[MACE-MPA-0 (machine-learned potential)] LuMn2Si2 (#139) (remark: without LO-TO splitting): top optical phonon = 367 cm-1
[DFT-HSE06] CaRuAl2 (#123): volume = 18.1 Å³/atom